Simulation summary

As₃Ba₂Zn₂ in C2/m by r2SCAN+rVV10 => mean on-site interatomic force constant (IFC) for Ba 74 N/m, mean on-site interatomic force constant (IFC) for Zn 68 N/m, mean on-site interatomic force constant (IFC) for As 101 N/m
Sn4GeTe4Se in R3m, holes by r2SCAN + spin-orbit coupling (remark: The undoped crystal's own electrons and holes change the coefficient by 10 μV/K or more up to 10¹⁸ per cm³ at 300 K, up to 10¹⁹ at 600 K and up to 10²⁰ at 900 K, and the second set's often at heavier doping and lower temperature too. Those values, of which some even have their sign reversed, hang on the gap, and on giving electrons and holes the same relaxation time. r2SCAN usually makes a gap too narrow. HSE06 gives these bands a gap of 0.17 eV) => thermopower at 300 K for a doping level of 1e+18 cm⁻³ 125 μV/K, thermopower at 300 K for a doping level of 1e+19 cm⁻³ 129 μV/K, thermopower at 300 K for a doping level of 1e+20 cm⁻³ 74 μV/K
CuEuP in P6₃/mmc by r²SCAN => frequency of the highest phonon mode 337 cm⁻¹, phonon band center 165 cm⁻¹, Debye temperature ΘD based on the mean phonon frequency ⟨ω⟩ 316 K, width of the widest forbidden frequency range between phonon bands 91 cm⁻¹, vibrational zero-point energy 30.7 meV atom⁻¹, specific heat at constant volume at 298 K 0.285 kJ/(kg K)
AgBiCr₄O₁₄ in I4 by r²SCAN => Cr–O nearest-neighbor distance 1.59 Å, Bi–O nearest-neighbor distance 2.38 Å, Ag–O nearest-neighbor distance 2.39 Å